Computed values

Ba6BiSb2I3 (space group C2/m, #12), 121Sb nuclear gamma resonance (NGR) spectrum; r2SCAN+rVV10; δ(Sb) relative to InSb: 1.16 mm/s; e²qQ for Sb: -2.12 mm/s; principal EFG component Vzz at the Sb site: 4.84 ×10²¹ V/m²; asymmetry parameter of the electric field gradient at Sb: 0.05
LiPb2SbTe4 (space group P2/m, #10), 121Sb nuclear gamma resonance (NGR) spectrum; r2SCAN+rVV10; δ(Sb) relative to InSb: -6.25 mm/s; e²qQ for Sb: 2.22 mm/s; principal EFG component Vzz at the Sb site: -5.06 ×10²¹ V/m²; asymmetry parameter of the electric field gradient at Sb: 0.18
CaRu2Sb2 (space group I4/mmm, #139), 121Sb nuclear gamma resonance (NGR) spectrum; r2SCAN; δ(Sb) relative to InSb: 1.72 mm/s; e²qQ for Sb: -6.52 mm/s; principal EFG component Vzz at the Sb site: 14.9 ×10²¹ V/m²; asymmetry parameter of the electric field gradient at Sb: 0.00
Ra2HgSb2 (space group Ibam), 121Sb Mössbauer spectrum; r2SCAN+rVV10; δ(Sb) relative to InSb: 0.48 mm/s; e²qQ for Sb: 9.69 mm/s; principal EFG component Vzz at the Sb site: -22.1 ×10²¹ V/m²; asymmetry parameter of the electric field gradient at Sb: 0.18
FrBaSb (space group Pnma, #62), 121Sb nuclear gamma resonance (NGR) spectrum; r2SCAN+rVV10; δ(Sb) relative to InSb: 1.02 mm/s; e²qQ for Sb: -1.43 mm/s; principal EFG component Vzz at the Sb site: 3.27 ×10²¹ V/m²; asymmetry parameter of the electric field gradient at Sb: 0.16
Y6SbP3Se2 (space group C2/m, #12), 121Sb nuclear gamma resonance (NGR) spectrum; r2SCAN; δ(Sb) relative to InSb: 1.54 mm/s; e²qQ for Sb: -0.60 mm/s; principal EFG component Vzz at the Sb site: 1.37 ×10²¹ V/m²; asymmetry parameter of the electric field gradient at Sb: 0.03
Pd3Pt2Sb (space group Cmmm), 121Sb Mössbauer spectrum; r2SCAN; δ(Sb) relative to InSb: 1.47 mm/s; e²qQ for Sb: -1.82 mm/s; principal EFG component Vzz at the Sb site: 4.16 ×10²¹ V/m²; asymmetry parameter of the electric field gradient at Sb: 0.51
Ti4SnC2Sb (space group P-6m2, #187), 121Sb nuclear gamma resonance (NGR) spectrum; r2SCAN; δ(Sb) relative to InSb: 0.00 mm/s; e²qQ for Sb: 11.25 mm/s; principal EFG component Vzz at the Sb site: -25.7 ×10²¹ V/m²; asymmetry parameter of the electric field gradient at Sb: 0.00
CaSbO2Cl (space group Cmcm, #63), 121Sb nuclear gamma resonance (NGR) spectrum; r2SCAN; δ(Sb) relative to InSb: -3.40 mm/s; e²qQ for Sb: 13.23 mm/s; principal EFG component Vzz at the Sb site: -30.2 ×10²¹ V/m²; asymmetry parameter of the electric field gradient at Sb: 0.17
Tl3ScSb2Se6 (space group C2/m, #12), 121Sb nuclear gamma resonance (NGR) spectrum; r2SCAN+rVV10; δ(Sb) relative to InSb: -7.73 mm/s; e²qQ for Sb: 0.59 mm/s; principal EFG component Vzz at the Sb site: -1.35 ×10²¹ V/m²; asymmetry parameter of the electric field gradient at Sb: 0.06
Mg2FeSbO6 (space group R3, #146), 121Sb nuclear gamma resonance (NGR) spectrum; r2SCAN; δ(Sb) relative to InSb: 7.82 mm/s; e²qQ for Sb: -0.73 mm/s; principal EFG component Vzz at the Sb site: 1.66 ×10²¹ V/m²; asymmetry parameter of the electric field gradient at Sb: 0.01
SbI3Cl8 (space group P-1, #2), 121Sb nuclear gamma resonance (NGR) spectrum; r2SCAN+rVV10; δ(Sb) relative to InSb: 4.34 mm/s; e²qQ for Sb: -4.50 mm/s; principal EFG component Vzz at the Sb site: 10.3 ×10²¹ V/m²; asymmetry parameter of the electric field gradient at Sb: 0.42
Sr3MnSb2O9 (space group P-3m1, #164), 121Sb nuclear gamma resonance (NGR) spectrum; r2SCAN; δ(Sb) relative to InSb: 7.33 mm/s; e²qQ for Sb: -2.04 mm/s; principal EFG component Vzz at the Sb site: 4.65 ×10²¹ V/m²; asymmetry parameter of the electric field gradient at Sb: 0.01
Au3In2Sb2 (space group C2/m), 121Sb Mössbauer spectrum; r2SCAN; δ(Sb) relative to InSb: -1.32 mm/s; e²qQ for Sb: -4.69 mm/s; principal EFG component Vzz at the Sb site: 10.7 ×10²¹ V/m²; asymmetry parameter of the electric field gradient at Sb: 0.56
Sr2Rh4Ge3Sb (space group P-4m2, #115), 121Sb nuclear gamma resonance (NGR) spectrum; r2SCAN; δ(Sb) relative to InSb: 1.49 mm/s; e²qQ for Sb: 8.10 mm/s; principal EFG component Vzz at the Sb site: -18.5 ×10²¹ V/m²; asymmetry parameter of the electric field gradient at Sb: 0.00
KLi2SbS4 (space group I-42m, #121), 121Sb nuclear gamma resonance (NGR) spectrum; r2SCAN; δ(Sb) relative to InSb: 2.67 mm/s; e²qQ for Sb: 0.37 mm/s; principal EFG component Vzz at the Sb site: -0.84 ×10²¹ V/m²; asymmetry parameter of the electric field gradient at Sb: 0.00